Calculated properties

Within r²SCAN+rVV10, an α-In2Se3-type monolayer of AlInSe2Te (Se-Al-Te-In-Se from the bottom) (the polar form is the one with its fourfold metal below, in the reversed form with its fourfold metal above, on the polar form's lattice) (remark: not checked against measurements) is found to have an Al–Se separation, Al with coordination 6 of 2.57 angstrom, an Al–Te separation, Al with coordination 6 of 2.86 angstrom, an In–Se separation, In with coordination 4 of 2.63 angstrom and an In–Te separation, In with coordination 4 of 2.72 angstrom.